Simulation summary

- Ag5Pt3Ni (Imm2): SevenNet-l3i5 (machine-learned potential) v_t (polycrystal) 1.521 km/s, Θ_D (elastic) 200.9 K
- Rh4Zr4Sb3As (P-43m): DFT (r2SCAN) v_t (polycrystal) 2.858 km/s, Θ_D (elastic) 348.6 K
- AlCa2Si (Amm2): DFT-LDA v_t (polycrystal) 3.920 km/s, Θ_D (elastic) 443.4 K
- BiCaTeSeBr (C2/m): PET-OMat-S+D3(BJ) (machine-learned potential) v_t (polycrystal) 1.363 km/s, Θ_D (elastic) 142.5 K
- BiSnAu3Sb (Cmcm): DFT (PBEsol) v_t (polycrystal) 1.231 km/s, Θ_D (elastic) 145.0 K
- CrTiP8 (C2): MACE-MPA-0 (machine-learned potential) v_t (polycrystal) 3.705 km/s, Θ_D (elastic) 489.9 K
- AgGa2AsSeS (C2221): PET-OMat-S (machine-learned potential) v_t (polycrystal) 2.199 km/s, Θ_D (elastic) 253.9 K
- LaY2Fe8Ni (R3m): MACE-MPA-0 (machine-learned potential) v_t (polycrystal) 2.540 km/s, Θ_D (elastic) 336.4 K
- In12NiCo3 (Amm2): PET-OMat-S (machine-learned potential) v_t (polycrystal) 1.955 km/s, Θ_D (elastic) 234.6 K
- KRb5Au2Br4 (C2/m): DFT (PBEsol) v_t (polycrystal) 1.243 km/s, Θ_D (elastic) 121.2 K
- Ni4Pt2Pd3Co4 (Cm): EAM (force field) v_t (polycrystal) 2.104 km/s, Θ_D (elastic) 304.1 K
- Ga4Cu2S6IBr (P1): PET-OMAD-S (machine-learned potential) v_t (polycrystal) 2.386 km/s, Θ_D (elastic) 284.3 K